1. LuCo3Ag2 (P6/mmm): PET-OMat-S (machine-learned potential) formation enthalpy 0.09 eV per atom
2. trigonal Mo2S2SeTe (P3m1): GGA-PBE (remark: doubtful: it includes the strain energy of another functional's geometry) formation enthalpy -0.61 eV per atom
3. rhombohedral YSc2Al2N5 (R3m), R3m ordered phase, 30% dissimilar pairs: GGA-PBEsol formation enthalpy -1.63 eV per atom
4. hexagonal Hf2Nb3N5 (P-6m2): DFT-LDA formation enthalpy -1.67 eV per atom
5. SnGe2SiO8 (Cmmm): GGA-PBEsol formation enthalpy -1.99 eV per atom
6. tetragonal MgScSe2I (I-4m2): DFT-LDA (remark: doubtful: it includes the strain energy of another functional's geometry) formation enthalpy -1.27 eV per atom
7. monoclinic IrPd2NiSi4 (Pm): GGA-PBEsol formation enthalpy -0.64 eV per atom
8. rhombohedral B7P3Sb4 (R3m): PW91 formation enthalpy 0.16 eV per atom
9. Ga2ScIn3N6 (C2): PET-MAD-S 1.6 (machine-learned potential) formation enthalpy -0.34 eV per atom
10. hexagonal NbSiC2 (P6_3mc): GGA-PBE formation enthalpy 0.10 eV per atom
11. Pd2Ni6Ge7Si (Pm): SevenNet-0 (machine-learned potential) formation enthalpy -0.36 eV per atom
12. Mo2VS4Se2, 2D form: r²SCAN (remark: doubtful: it includes the strain energy of another functional's geometry) formation enthalpy -0.88 eV per atom